crystal, symmetry, case, functional, remark, result
aqueous [Pt(C2H4NO2)(OH)3(H2O)], -, "octahedral, singlet, ligand bound by 1 amine N and 1 carboxyl O; ligand, in any protonation state: glycinate", ωB97M-V/SMD//B3LYP-D4 with no outer waters, -, intrinsic atomic orbital partial charge on platinum 1.69 e; total IAO charge on the glycinate ligand -0.35 e; IAO charge per coordinated OH group (avg.) -0.52 e; net charge on the water ligand from IAO population analysis 0.21 e; partial charge on the most positive H atom from intrinsic atomic orbital analysis 0.452 e
[Ce(H2NSO3)(H2O)8]2+ in water, -, "tricapped trigonal prismatic, doublet, ligand bound by 1 sulfuryl O; ligand, in any protonation state: sulfamate", ωB97M-V/SMD//B3LYP-D4 with no outer waters, -, "WBI(Ce–O), ligand sulfuryl group 0.33; min. Ce–O(aqua) Wiberg bond order (WBO) 0.28; largest Wiberg index between cerium and any aqua ligand 0.32"
amorphous In-Ga-Zn-O (In:Ga:Zn = 1:3:6), -, "In atom (neighbours O at 2.11, 2.12, 2.21, 2.21, 2.27 and 2.32 Å; nearest metal Ga at 3.02 Å), defect-free, melt-quenched sample 6", r2SCAN, not checked against measurements; a learned potential made the glass, "ΔE_B(In 1s, initial state) with respect to the pristine-film In average -0.30 eV"
amorphous HfO2 between Ti3AlC(001) electrodes, -, Al atom (bonded to 1 O at 1.82 Å and 8 Ti at 2.70 to 3.16 Å; bonded to the added O; in the electrode's outer plane) at interstitial O (1.8 Å into the amorphous HfO2 from the electrode's outer plane) in a stack, PBEsol ΔSCF on r2SCAN geometries, atoms' shifts narrowly missed their lab check; one small model of the interface; the stack's own moments are left out; the frozen core made Al's shifts 12% off in test molecules, "Al 2p CLS vs. the average BE in the defect-free electrode interior 0.47 eV; Al 2p core-level shift in the initial-state approximation, relative to the average for atoms inside the electrode in the absence of the defect 0.36 eV; final-state (FS) part of the aluminum 2p photoemission shift from the average line inside the electrode before the defect is introduced 0.11 eV"
the reaction 31 NiCp(NO)(g) + 31 SiHCl3(g) + 105 H2(g) → Ni31Si12(s) + 31 CpH(g) + 19 SiCl2(g) + 55 HCl(g) + 31 NH3(g) + 31 H2O(g), -, -, RPBE//rev-vdW-DF2, "this method missed its lab check, putting depositions too far uphill", ΔE_elec of reaction -51.08 eV; Gibbs free energy of reaction at 200 °C and 1 bar partial pressure of each gas -47.77 eV; Gibbs free energy of reaction at 300 °C and 1 bar partial pressure of each gas -50.12 eV; Gibbs free energy of reaction at 400 °C and 1 bar partial pressure of each gas -52.14 eV
amorphous InGaZnO4 (a-InGaZnO4), -, "O atom (of a hydroxyl; neighbours In at 2.21 Å (which has 6 O), In at 2.22 Å (6 O), Ga at 2.23 Å (5 O); H at 0.965 Å; 0.96 Å from the defect) at interstitial H (charge +1; as a hydroxyl; nearest metals Ga at 2.6 Å, In at 2.7 Å, In at 2.7 Å, Ga at 3.0 Å and Zn at 3.4 Å)", r2SCAN with half a core hole, such values missed their lab check; a learned potential made the glass; includes a lasting rearrangement of the glass, "ΔE_onset (O K-edge XAS, relative to the same atom without the defect) 2.25 eV; O K-edge XAS centroid shift vs. the same atom in the defect-free structure 1.43 eV"
an extra Sb atom in amorphous Ta36Si14N50, -, "relaxed from the largest voids, mean over sites", PBEsol on r2SCAN geometries, "the same calculation in r2SCAN missed its lab check; a learned potential made the glass; the glass settled further at some sites; an estimate, as the glass settled further at some sites; other atoms move most in some hops; single hops understate the barrier to diffusion", "dissolution energy at the saddle point of the lowest-barrier hop, relative to bulk Sb 3.30 eV"
wurtzite GaN, -, "substitutional Ca impurity at the Ga site neighboring a substitutional Sn impurity at the Ga site, charge 0, atom: Sn with 4 N at 2.00 to 2.06 Å, part of the defect", PBEsol ΔSCF on r2SCAN geometries, "such values missed their lab check, which had only other elements", Sn 3d core-level binding energy shift relative to substitutional Sn on the Ga site in charge state +1 -0.48 eV
aqueous-phase reaction of OH⁻ and N(CH3)4⁺ with the silicon cluster model Si(SiH3)3-SiH3 that breaks the Si–Si bond, -, "associative reaction path, 1 M etchant as a preformed complex, 3 added explicit waters", LC-ωPBE-D3(BJ)/SMD//B3LYP-D4, this method missed its lab check, "ΔG_RC relative to isolated reactants (T = 25 °C) 28.3 kJ mol⁻¹; free energy of the Si–O bond-forming transition state TS1 relative to the isolated reactants at 25 °C 58.2 kJ mol⁻¹; free energy of intermediate 1 (adduct) at 25 °C with respect to the separated reactants 53.1 kJ mol⁻¹; G_rel of the second TS (Si–Si bond rupture, 25 °C, zero at the isolated reactants) 77.9 kJ mol⁻¹; free energy of intermediate 2, with the bond cleaved and a new group on the centre, relative to the isolated reactants at 25 °C 65.3 kJ mol⁻¹; ΔG‡ for H transfer via TS3 measured from the separated reactants at 25 °C 64.0 kJ mol⁻¹"
AlNi, Pm-3m, "sheared along [001] on (110) with all other stress components relaxed to a constant 2 GPa hydrostatic tension, stress and strain in excess of their hydrostatic values", r2SCAN, past the first instability in r2SCAN, "minimum phonon frequency over q-points commensurate with a small supercell at a shear strain of 21% (excluding acoustic modes at Γ, imaginary given as negative) -1.62 THz"
AlN(0001) surface with F at three-quarter coverage with respect to the top Al layer, -, "recoil ejection of AlF2 from the surface, collective outward surface-normal recoil of 18.94 eV on AlF2 with its co-shared ligands, 3 Al-N and 2 F-Al substrate bonds, Al 1.69 Å below the highest atom, 1.00 nm² cell, 0 K, one trajectory", r2SCAN molecular dynamics, -, potential energy change ΔV at 7.31 fs along the trajectory 2.56 eV; potential energy change ΔV at 15.2 fs along the trajectory 6.00 eV; potential energy change ΔV at 23.63 fs along the trajectory 7.76 eV; potential energy change ΔV at 35.3 fs along the trajectory 9.89 eV; potential energy change ΔV at 47.17 fs along the trajectory 9.71 eV; potential energy change ΔV at 60.28 fs along the trajectory 12.59 eV
clean rutile SnO2(110), -, "ordered monolayer of the thiol C11H25NS (R-SH → RS* + H*, R = 11-aminoundecyl, H* on a surface anion), Γ = 3.11 molecules nm⁻², 2/cell", rev-vdW-DF2, this kind of calculation missed its lab check; sensitive to the slab's thickness; such changes were mostly too negative, Φ_coated − Φ_uncoated (step in E_vac at zero band bending) -1.24 eV
amorphous Ga-Zn oxide (Ga:Zn = 1:5), -, "O atom (of a hydroxyl; neighbours Zn at 2.01 Å (which has 4 O), Zn at 2.03 Å (4 O), Zn at 2.07 Å (4 O); H at 0.968 Å; 0.97 Å from the defect) at interstitial H (charge +1; as a hydroxyl; nearest metals Zn at 2.3 Å, Zn at 2.5 Å, Zn at 2.5 Å, Zn at 2.6 Å and Zn at 2.7 Å)", r2SCAN, "not checked against measurements; a learned potential made the glass; without the cell's charged background, about 0.2 eV higher per unit of positive charge; with the core hole its sign may differ", "ΔE_B(O 1s, initial state) with respect to the pristine-film O average 1.09 eV; O 1s BE shift (initial state only, same atom, defective minus pristine) 1.35 eV"
O transport along the Σ11 (332)/[1-10] symmetric tilt grain boundary in face-centred cubic Cu, -, -, PBEsol, the same calculation in r2SCAN missed its lab check, energy of substitutional O above the most favourable O configuration there 0.44 eV; interstitial oxygen energy relative to the most stable oxygen state there 0.00 eV
chlorinated m-HfO2(-111) with 9.2 Cl/nm², -, "reaction Hf(CNCH3)* + CNCH3(g) → Hf(CNCH3)2* at a top Hf atom (originally bonded to 4 O and 3 Cl), 1.31 nm² surface cell", RPBE//r2SCAN+rVV10, not checked against measurements; a state may be metastable; includes the strain of a crowded layer; may include a rearrangement of the surface, ΔE of ligand uptake 0.30 eV
loss of H⁺ from [Ru(C2H4NO2)2(H2O)2]⁺ to give [Ru(C2H4NO2)2(OH)(H2O)] in water, -, "ligand, in any protonation state: glycinate", PBE0-D3(BJ)/SMD//B3LYP-D4 with no outer waters and a literature proton hydration energy, the same calculation in ωB97M-V/SMD missed its lab check; the method's mean absolute error on like measurements is 4.1 log units, ionisation constant pKa at 25 °C 4.5
rutile GeO2, -, "substitutional Os impurity at the Ge site, charge +1, spin 3/2, about D2h symmetry, nucleus: Os with 6 O at 1.93 to 1.94 Å, part of the defect and with the most spin", DD-PBE0 on HSE06 geometries, "transition-metal guests' couplings missed their lab check; the ground state is unsure; much of the isotropic part may be the PAW potential's error; the PAW potential made test molecules' isotropic parts too large; the orbital term is left out, and may be large; the isotropic part lacks core polarization", ¹⁸⁹Os isotropic hyperfine coupling constant -322 MHz
hydroxylated α-phase Al2O3(0001) at 15.3 bridging OH per nm², -, "reaction OH* + H2O2 → OOH* + H2O (surface group's replacement), 1.37 nm² supercell", rev-vdW-DF2//r2SCAN+rVV10, not checked against measurements; a lower path may exist; the product isn't quite the equation's, energy barrier relative to the adsorbed reactants 2.75 eV; barrier height measured from the separated reactants 1.98 eV; reverse activation energy relative to the adsorbed products 0.90 eV
excess Y atom in non-crystalline Zr2Al2O7, -, "charge state +3, averaged over cells", PBEsol on r2SCAN geometries, not checked against measurements; a learned potential made the glass; a lower path may be missing, diffusion barrier for 10 Å of travel starting at the global-minimum site 4.10 eV
W2C, P-31m, "substitutional Be impurity at the W site, chemical potentials bounded by the elemental phases or spontaneous vacancy formation, competing compounds not considered", PBEsol on r2SCAN geometries, not checked against measurements, "defect formation energy of dissolved Be, W-rich chemical potentials, bulk Be reference 0.86 eV; defect formation energy of dissolved Be, C-rich chemical potentials, bulk Be reference 0.76 eV"
"hydroxylated α-cristobalite SiO2(101) (single silanols, 4.9 OH/nm²)", -, "band of the N-H stretch of NH bonded to C and Hf (one mode per cell) at the reacting site after the step O-HfCl3* + MeNH2 → O-HfCl2(NHMe)* + HCl (earlier: HfCl4 binds at O-H and loses Cl as HCl), cell area 1.6 nm²", rev-vdW-DF2, the product may have lower forms, average interatomic distance in the bonds that stretch 1.027 Å
Re, P6_3/mmc, "C_i migration, in the (001) plane, along the fastest axis", PBEsol + harmonic transition-state theory on rescaled r2SCAN geometries and vibrations, the same calculation in r2SCAN missed its lab check on diffusivities, log10 of the diffusion coefficient in m²/s at 100 °C -40.8; log10 of the diffusion coefficient in m²/s at 400 °C -25.2; log10 of the diffusion coefficient in m²/s at 800 °C -17.9; apparent activation energy of the diffusion coefficient at 400 °C 2.60 eV; log10 of the diffusion pre-exponential factor D_0 (m²/s) at 400 °C -5.7
amorphous gallium zinc oxide with an atomic Ga:Zn ratio of 1:1, -, "Zn atom (bonded to 3 O; to 4 O without the defect; 3.03 Å from the defect) at an O vacancy holding one H (charge -1; as H on metal; the missing O was bonded to 2 Ga and 1 Zn; nearest metals Zn at 1.7 Å, Ga at 1.9 Å, Zn at 2.5 Å, Zn at 3.0 Å and Ga at 3.1 Å)", r2SCAN, "not checked against measurements; a learned potential made the glass; metals trap two of the electrons; includes a lasting rearrangement of the glass; without the cell's charged background, about 0.2 eV higher per unit of positive charge; with the core hole its sign may differ", "ΔE_B(Zn 1s, initial state) with respect to the pristine-film Zn average 0.61 eV; Zn 1s BE shift (initial state only, same atom, defective minus pristine) 0.36 eV"
surface step Rh(CH2CHCH2)3* + O* → Rh(CH2CHCH2)2(CH2CHCH)* + OH* on an Rh(111) slab carrying 10.2 preadsorbed O atoms per nm², -, surface cell area 1.57 nm², harmonic transition-state theory on r2SCAN+rVV10//rev-vdW-DF2, "the same calculation in rev-vdW-DF2 missed its lab check on clean surfaces' barriers; an adsorbed state may be short-lived; the slab's lower magnetic state isn't used; may be too fast, as any rise to the separated fragments isn't counted", log10 of the forward reaction rate per site in s⁻¹ at unit coverages and 200 °C -4.5; log10 of the forward reaction rate per site in s⁻¹ at unit coverages and 300 °C -1.4; log10 of the forward reaction rate per site in s⁻¹ at unit coverages and 400 °C 0.8
Ir, Fm-3m, "cleavage along a (111) plane doped with Sc at Ir sites, 1 Sc per 4 primitive in-plane unit cells (planar density 3.91 × 10¹⁴ cm⁻²), electrically neutral cell, cleaved between layers initially 2.22 Å apart, Sc on the relaxed fracture surface", r2SCAN, -, Bader charge on Sc 1.66 e; shortest Sc-Ir interatomic distance 2.75 Å; height of scandium relative to the outermost substrate atom 0.42 Å
MoSi2, I4/mmm, "cleavage along a (001) plane doped with V at Mo sites, C11b structure, 2.44 V per nm² or 1 per 4 primitive cells of the plane, charge-neutral cell, cleaved between atomic planes 1.33 Å apart, Si-terminated on both sides", RPBE on rescaled r2SCAN geometries, not checked against measurements, "change in rigid work of separation per V atom relative to the pure crystal -0.09 eV; σ_max of the rigid traction–separation curve (estimated at the r²SCAN peak position) 31.4 GPa; peak traction change Δσ_max/σ_max,0 relative to the pure crystal (estimated at the r²SCAN peak opening) -2.5 %"
Langmuir–Hinshelwood step WF6* + AlH3* → WF5* + AlH3F* on W(110), -, -, optB88-vdW//rev-vdW-DF2, "this method puts whole depositions too far uphill; an adsorbed state has a lower form, perhaps behind a barrier", "reaction energy E_rxn, non-interacting separate adsorbates -2.80 eV"
MgO, Fm-3m, "substitutional Al impurity at the Mg site neighboring a substitutional Ti impurity at the Mg site, charge 0, spin 3/2, about C2v symmetry, nucleus: O with 1 Al at 1.91 Å, 4 Mg at 2.02 to 2.33 Å and 1 Ti at 2.23 Å, 2.23 Å from the atom with the most spin, mean of 2 alike", PBEsol on HSE06 geometries, not a gapped ground state in this method, isotropic ¹⁷O HFCC -8.95 MHz; ¹⁷O dipolar hyperfine coupling T (A∥ = a_iso + 2T) 0.96 MHz; oxygen-17 quadrupole coupling constant (QCC) -1.40 MHz; net spin within the atom's Voronoi cell 0.058 electrons
amorphous In-Ga-Zn-O (In:Ga:Zn = 3:1:1), -, "In atom (bonded to 6 O at 2.10 to 2.26 Å), defect-free, melt-quenched sample 7", LAK on r2SCAN geometries, "such values missed their lab check, which had only other elements; a learned potential made the glass", ¹¹⁵In C_Q 148 MHz
(0001) surface of β-Si3N4 covered with NH2 (6.0 nm⁻²) and NH (6.0 nm⁻²), -, "reaction N-Si(NCO)3* + NH3 → N-Si(NCO)2(NH2)* + HNCO (co-reactant's ligand exchange; following N-H* + Si(NCO)4 → N-Si(NCO)3* + HNCO; the grafted Si is bonded to one NH of the surface), 1.50 nm² supercell", r2SCAN+rVV10, -, E_HOMO − E_vac of the slab before the reaction step -4.93 eV; slab LUMO energy relative to vacuum before the reaction step -1.02 eV
cubic La2O3, -, "substitutional In impurity at the La site, 8a site, CN = 6 (O), d_avg = 2.45 Å", r2SCAN, -, "Q_Bader(In), q = +2 1.92 e; Q_Bader(In), q = 0 1.91 e; Q_Bader(In), q = -2 0.73 e"
Ruddlesden-Popper-type Ba4Hf3O10, -, "(001)-oriented film, -2% biaxial strain, Cmce", DD-PBE0 on r2SCAN+rVV10 geometries, not checked against measurements, calculated VBM–CBM gap 5.67 eV